When Cd1 Mg6 Se8 Zn1 (P4/mmm) is calculated with MACE-MPA-0 (machine-learned potential), the formation enthalpy is -1.04 eV atom⁻¹.

When MgLa2GaN (P4/mmm) is calculated with r²SCAN-L, the formation enthalpy is -0.84 eV atom⁻¹.

We ran WC on N3 Nb2 Ta1 (P4/mmm) and found that its formation enthalpy is -0.98 eV atom⁻¹.

We ran DFT-LDA on Cu2 Hg1 S2 Se2 Sn1 (Fmm2) (remark: doubtful: it includes the strain energy of another functional's geometry) and found that its formation enthalpy is -0.31 eV atom⁻¹.

We ran r2SCAN meta-GGA on Pb2GeSi2 (R-3m) and found that its formation enthalpy is 0.27 eV atom⁻¹.

When CaMgZn (I4mm) is calculated with r2SCAN meta-GGA, the formation enthalpy is -0.14 eV atom⁻¹.

We ran AM05 on Pb3 S2 Se1 (C2/c) (remark: doubtful: it includes the strain energy of another functional's geometry) and found that its formation enthalpy is -0.49 eV atom⁻¹.

When Ge1 La4 Ru4 Si3 (I4mm) is calculated with DFT (PBEsol), the formation enthalpy is -0.77 eV atom⁻¹.

We ran MS-PBEl on Mg1 N1 Sc1 Zr2 (P4/mmm) and found that its formation enthalpy is -0.74 eV atom⁻¹.

When Ba4 P1 Si1 (P4/mmm) is calculated with DFT (PBEsol), the formation enthalpy is -0.60 eV atom⁻¹.

When Lu2 Nb1 Se8 Ta1 (P2) is calculated with DFT (PBEsol), the formation enthalpy is -1.03 eV atom⁻¹.

We ran r2SCAN meta-GGA on Al1 Cd4 (Immm) and found that its formation enthalpy is 0.09 eV atom⁻¹.

When GaS (R-3m) is calculated with HSE06+D3(BJ) (remark: doubtful: it includes the strain energy of another functional's geometry), the formation enthalpy is -0.82 eV atom⁻¹. In experiments on GaS (P63/mmc), the formation enthalpy is -50 kcal/mol (298 K).

When Mg6 N1 Zn2 (P4/mmm) is calculated with DFT (PBEsol), the formation enthalpy is -0.22 eV atom⁻¹.

We ran MACE-MPA-0 (machine-learned potential) on Cu1 Nb1 Ti1 W1 (Pmmm) and found that its formation enthalpy is 0.03 eV atom⁻¹.

We ran rVV10 on TaMnCrS6 (Cm) and found that its formation enthalpy is -0.88 eV atom⁻¹.

When Bi1 In1 Se2 (R3m) is calculated with AM05 (remark: doubtful: it includes the strain energy of another functional's geometry), the formation enthalpy is -0.34 eV atom⁻¹.

We ran DFT (PBEsol) on As6 B1 Ga1 In4 (Cm) and found that its formation enthalpy is -0.04 eV atom⁻¹.

When Al1 Cs1 Se2 (C2/c) is calculated with r²SCAN+D3(BJ)-ATM (remark: doubtful: it includes the strain energy of another functional's geometry), the formation enthalpy is -1.39 eV atom⁻¹.

When O4 S3 Se1 Te4 (Cm) is calculated with MACE-MPA-0+D3(BJ) (machine-learned potential), the formation enthalpy is -0.58 eV atom⁻¹.

When CdZrCu4 (F-43m) is calculated with PET-OMat-S (machine-learned potential), the formation enthalpy is -0.14 eV atom⁻¹.

We ran rev-vdW-DF2 on Ti3Mo2WB6 (C2) (remark: doubtful: it includes the strain energy of another functional's geometry) and found that its formation enthalpy is -0.82 eV atom⁻¹.

When Cd1 Hg3 Se2 Te2 (Cmm2) is calculated with r2SCAN meta-GGA, the formation enthalpy is -0.32 eV atom⁻¹.

We ran DFT (PBEsol) on Ba1 I1 In1 O6 (P312) and found that its formation enthalpy is -1.48 eV atom⁻¹.

We ran MACE-MPA-0 (machine-learned potential) on Cd3 S3 Se2 Zn2 (R3m) and found that its formation enthalpy is -0.65 eV atom⁻¹.

When Sb1 Sc2 Se1 (P4/mmm) is calculated with r2SCAN meta-GGA, the formation enthalpy is -1.46 eV atom⁻¹.

When Mg1 Ti2 Zr3 (P4/mmm) is calculated with WC, the formation enthalpy is 0.02 eV atom⁻¹.

We ran r²SCAN+SOC on Al1 N4 Ru1 W2 (P3m1) and found that its formation enthalpy is -0.32 eV atom⁻¹.

We ran DFT (PBEsol) on As1 B3 P1 Sb1 (P3m1) and found that its formation enthalpy is 0.07 eV atom⁻¹.

When Hg2 S3 Te2 Zn3 (R3m) is calculated with r2SCAN meta-GGA, the formation enthalpy is -0.49 eV atom⁻¹.

When VNbSiGe (Pmm2) is calculated with DFT (PBEsol), the formation enthalpy is -0.31 eV atom⁻¹.

We ran r2SCAN meta-GGA on Ga2 N3 Sc1 (Imm2) and found that its formation enthalpy is -1.01 eV atom⁻¹.